α-quartz GeO2, F(O)–Si(Ge) pair, charge 0, spin 1/2, about C1 symmetry, nucleus: Si with 1 F at 1.60 Å and 3 O at 1.60 to 1.62 Å, part of the defect, 3.58 Å from the atom with the most spin by HSE06 hybrid DFT (remark: this charge is never the stable one; the isotropic part lacks core polarization) -> weakest principal silicon-29 hyperfine coupling -2.45 MHz, ²⁹Si principal hyperfine coupling constant (intermediate in magnitude) -2.98 MHz, largest-magnitude principal component of A(²⁹Si) -3.99 MHz
β-Si3N4, point defect Ir(Si), charge -2, spin 1/2, about C1 symmetry, nucleus: Si with 4 N at 1.63 to 1.77 Å, 3.04 Å from the atom with the most spin by HSE06 hybrid DFT (remark: the ground state is unsure; the isotropic part lacks core polarization) -> weakest principal silicon-29 hyperfine coupling -10.4 MHz, ²⁹Si principal hyperfine coupling constant (intermediate in magnitude) -10.9 MHz, largest-magnitude principal component of A(²⁹Si) -13.7 MHz
4H-SiC, Ti(Si)–O(i) pair, 4H polytype, charge +1, spin 1/2, on the quasi-cubic site of Si, about Cs symmetry, nucleus: Si with 4 C at 1.84 to 1.88 Å, 1.84 Å from the atom with the most spin, mean of 2 alike by HSE06 hybrid DFT (remark: the isotropic part lacks core polarization) -> weakest principal silicon-29 hyperfine coupling 22.3 MHz, ²⁹Si principal hyperfine coupling constant (intermediate in magnitude) 23.6 MHz, largest-magnitude principal component of A(²⁹Si) 25.0 MHz
HfSiO4 [I41/amd], Ni on Hf's site, charge -2, spin 1, about C2v symmetry, nucleus: Si with 4 O at 1.61 to 1.64 Å, 3.45 Å from the atom with the most spin, mean of 2 alike by HSE06 hybrid DFT (remark: the isotropic part lacks core polarization) -> weakest principal silicon-29 hyperfine coupling -2.28 MHz, ²⁹Si principal hyperfine coupling constant (intermediate in magnitude) -2.53 MHz, largest-magnitude principal component of A(²⁹Si) -4.05 MHz
Si-I, Au(Si)–Cr(i) pair, charge +1, spin 1, about C3v symmetry, nucleus: Si with 3 Si at 2.33 Å and 1 Au at 2.36 Å, 4.95 Å from the atom with the most spin by HSE06 hybrid DFT (remark: may be spin-contaminated; the isotropic part lacks core polarization) -> weakest principal silicon-29 hyperfine coupling -0.38 MHz, ²⁹Si principal hyperfine coupling constant (intermediate in magnitude) -0.38 MHz, largest-magnitude principal component of A(²⁹Si) 34.5 MHz
alpha-quartz SiO2 [P3221], Zr(Si)–O(i) pair, charge +1, spin 1/2, about C1 symmetry, nucleus: Si with 4 O at 1.60 to 1.62 Å, 3.61 Å from the atom with the most spin by HSE06 hybrid DFT (remark: the isotropic part lacks core polarization) -> weakest principal silicon-29 hyperfine coupling 0.14 MHz, ²⁹Si principal hyperfine coupling constant (intermediate in magnitude) 0.98 MHz, largest-magnitude principal component of A(²⁹Si) 1.09 MHz
θ-Al2O3 [C2/m], Hf on Al's site next to Si on Al's site, charge +1, spin 1/2, on the Al site with 4 O at a mean 1.77 Å and the Al site with 6 O at a mean 1.93 Å, about Cs symmetry, nucleus: Si with 4 O at 1.63 to 1.66 Å, part of the defect, 3.23 Å from the atom with the most spin by HSE06 hybrid DFT (remark: this charge is never the stable one; the isotropic part lacks core polarization) -> weakest principal silicon-29 hyperfine coupling -5.55 MHz, ²⁹Si principal hyperfine coupling constant (intermediate in magnitude) -5.65 MHz, largest-magnitude principal component of A(²⁹Si) -6.53 MHz
zinc-blende GaAs [F-43m], Si on As's site next to Zn on Ga's site, charge -1, spin 1/2, about C3v symmetry, nucleus: Si with 3 Ga at 2.38 Å and 1 Zn at 2.55 Å, part of the defect and with the most spin by HSE06 hybrid DFT (remark: the isotropic part lacks core polarization) -> weakest principal silicon-29 hyperfine coupling 7.23 MHz, ²⁹Si principal hyperfine coupling constant (intermediate in magnitude) 7.23 MHz, largest-magnitude principal component of A(²⁹Si) -136 MHz
monoclinic HfO2 [P21/c], Sc on Hf's site next to Si on Hf's site, charge -2, spin 1/2, about C1 symmetry, nucleus: Si with 3 O at 1.66 to 1.68 Å, part of the defect and with the most spin by HSE06 hybrid DFT (remark: the isotropic part lacks core polarization) -> weakest principal silicon-29 hyperfine coupling -1569 MHz, ²⁹Si principal hyperfine coupling constant (intermediate in magnitude) -1570 MHz, largest-magnitude principal component of A(²⁹Si) -1753 MHz